Simulation summary

r²SCAN predicts that PbFe₇Sc₁₅InS₃₂ (Cm, no. 8) has a formation energy of -1.6 eV per atom.
r2SCAN+rVV10 gives BeF₂ (C2/m, no. 12) a formation energy of -3.5 eV per atom. Experiment gives BeF2 (phase not stated) a formation enthalpy of -1027 kJ/mol (298 K).
rev-vdW-DF2 gives Th₂Te₃ (I4/mmm, no. 139) a formation energy of -1.1 eV per atom.
r²SCAN gives Sr2InAlO5 (Ima2) a formation energy of -2.8 eV per atom.
r²SCAN gives NiSc6S6 (R-3) a formation energy of -1.9 eV per atom.
r2SCAN+rVV10 predicts that Sr2Hf3Zn7 (P-3m1) has a formation energy of -0.3 eV per atom.
r2SCANh predicts that FeCr7N16 (P-6m2) has a formation energy of -0.1 eV per atom.
r²SCAN predicts that CdIn2GeN4 (Pmn21) has a formation energy of -0.1 eV per atom.
r²SCAN predicts that LiMg₆V₆O₁₃ (R-3, no. 148) has a formation energy of -2.6 eV per atom.
r²SCAN gives Rb₂BaTa₂O₇ (I4/mmm, no. 139) a formation energy of -3.0 eV per atom.
r2SCAN+U gives CaNiMnO₄ (Pmc2₁, no. 26) a formation energy of -2.2 eV per atom.
r²SCAN gives SrAuAl (P-6m2, no. 187) a formation energy of -0.6 eV per atom.
r2SCAN+rVV10 gives SrHf(BO₃)₂ (R-3c, no. 167) a formation energy of -3.2 eV per atom.
r²SCAN gives Au₄Zn (C2/m, no. 12) a formation energy of -0.1 eV per atom.
r²SCAN predicts that Ba₃Tb₂O₆ (P4₂/mnm, no. 136) has a formation energy of -3.2 eV per atom.
HSE06 predicts that BiGaTeO6 (P-31c) has a formation energy of -1.3 eV per atom.
r²SCAN predicts that L12 Ag₃In has a formation energy of 0.0 eV per atom.
r²SCAN gives NaTh2S3 (R-3m) a formation energy of -1.9 eV per atom.
r²SCAN predicts that K3Sc2H9 (P63/m) has a formation energy of -0.3 eV per atom.
HSE06 predicts that ordered Ga₀.₅Al₁.₅O₃ (P2₁/c, no. 14) has a formation energy of -2.8 eV per atom.
r2SCAN+rVV10 gives LiTlMg₂Zn₄S₈ (P-4, no. 81) a formation energy of -1.1 eV per atom.
r2SCAN+rVV10 gives Tm₂O₂(CN₂) (P-3m1, no. 164) a formation energy of -2.5 eV per atom.
r2SCAN+rVV10 gives MgBeS₂ (I-42d, no. 122) a formation energy of -1.4 eV per atom.
r²SCAN predicts that Sc₈ThGe₂S₈ (C2, no. 5) has a formation energy of -1.9 eV per atom.
HSE06 gives Sr₂SbAs₃O₁₂ (P6₃/mcm, no. 193) a formation energy of -1.8 eV per atom.
r2SCAN+rVV10 predicts that CsNi₂₅Sn₅Te₁₀ (P4/m, no. 83) has a formation energy of -0.1 eV per atom.
HSE06 predicts that CuSc₄Ta₇O₂₄ (P2, no. 3) has a formation energy of -3.1 eV per atom.
r²SCAN predicts that La₃Pd₁₂ThS₁₆ (Fm-3, no. 202) has a formation energy of -1.1 eV per atom.
r²SCAN predicts that LiBa₄Ni (F-43m, no. 216) has a formation energy of 0.1 eV per atom.
r²SCAN gives Ta₈SbSe (P4mm, no. 99) a formation energy of -0.2 eV per atom.
r2SCAN+rVV10 gives CsSn₂Br₅ (I4/mcm, no. 140) a formation energy of -1.2 eV per atom.
HSE06 gives chalcopyrite MgGeP₂ a formation energy of -0.4 eV per atom.